Computed values

[r²SCAN with HSE06 band edges] GaN, point defect H_{N}: q_max (stable charge states) = 2 e, minimum stable charge state = 0.00 e
[HSE06] GaAs, point defect W_{i} (remark: a lower state may be missing; a charge may not be stable; this method missed its lab check): q_max (stable charge states) = 3 e